Q: What does HSE03 give for tetragonal Pd20AgAu3 intermetallic (I4/mmm)?
A: The density of states within about 0.4 eV of the Fermi level is 1.077 states/eV per atom.

Q: What does DFT (PBEsol) give for a neutral N_i center in hexagonal La5Pb3S (lanthanum lead sulfide) (P6_3/mcm) (periodic cell with 36 atoms)?
A: The density of states within about 0.4 eV of the Fermi level is 0.698 states/eV per atom.

Q: What does r2SCAN+SOC give for Ta5Al3C (P-31m)?
A: The density of states within about 0.4 eV of the Fermi level is 0.365 states/eV per atom.

Task: estimate the OFR2 result for TiTaFeCo (F-43m).
Answer: density of states within about 0.4 eV of the Fermi level 0.709 states/eV per atom, spin polarisation near the Fermi level 59.00 % and largest spin moment on one atom 1.195 μB

Q: What does DFT (PBEsol) give for triclinic Zn3Sb2 (zinc antimonide) (P-1)?
A: The density of states within about 0.4 eV of the Fermi level is 0.090 states/eV per atom.

Q: What does MS-B86bl give for Mg substituting for Ag in AgCu4Bi (F-43m) (1 in 4) (remark: doubtful)?
A: The density of states within about 0.4 eV of the Fermi level is 0.256 states/eV per atom.

Q: What does r2SCAN+SOC give for a Sn_In center (site 1 of 7) in tetragonal Ti5In11 intermetallic (P4mm) (site fraction 1/22)?
A: The density of states within about 0.4 eV of the Fermi level is 0.510 states/eV per atom.

Task: estimate the hybrid DFT (HSE06) result for tetragonal NbB (niobium boride) (I4_1/amd).
Answer: density of states within about 0.4 eV of the Fermi level 0.218 states/eV per atom

Q: What does optB88-vdW give for trigonal LaIr2O6 (lanthanum iridium oxide) (P-31m)?
A: The density of states within about 0.4 eV of the Fermi level is 0.736 states/eV per atom, the spin polarisation near the Fermi level is -10.06 % and the largest spin moment on one atom is 0.572 μB.

Q: What does hybrid DFT (HSE06) give for tetragonal Sc2RuAgC (scandium ruthenium silver carbide) (P4/mmm)?
A: The density of states within about 0.4 eV of the Fermi level is 0.437 states/eV per atom.

Task: estimate the hybrid DFT (HSE06) result for Rh2Ga2Ge (P-3m1).
Answer: density of states within about 0.4 eV of the Fermi level 0.387 states/eV per atom

Q: What does rMS-RPBEl give for a Tl_In center in rhombohedral InCrO2 (indium chromium oxide) (R-3m) (site fraction 1/7)?
A: The density of states within about 0.4 eV of the Fermi level is 0.246 states/eV per atom, the spin polarisation near the Fermi level is 63.82 %, the net spin moment of the cell is 20.14 μB and the largest spin moment on one atom is 2.849 μB.

Q: What does DFT (r2SCAN) give for Ga substituting for B (site 3 of 3) in Hf2B3 (Cmcm) (1 in 30)?
A: The density of states within about 0.4 eV of the Fermi level is 0.259 states/eV per atom.

Q: What does mTASK give for Ga substituting for W in a sheet of WSeTe (25% Ga)?
A: The density of states within about 0.4 eV of the Fermi level is 0.256 states/eV per atom.

Task: estimate the DFT (PBEsol) result for orthorhombic La3MnRu5Sb6 (lanthanum manganese ruthenium antimonide) (Cmm2) (close dopant pair).
Answer: density of states within about 0.4 eV of the Fermi level 0.716 states/eV per atom, spin polarisation near the Fermi level -19.08 %, net spin moment of the cell 5.216 μB and largest spin moment on one atom 2.628 μB

Q: What does DFT (LDA) give for a S_Br center in monoclinic ScIBr (P2_1/m) (site fraction 1/8)?
A: The density of states within about 0.4 eV of the Fermi level is 0.698 states/eV per atom.